Si3C5 in P-43m / GFN1-xTB (tight binding) / volume per atom 9.7 Å³/atom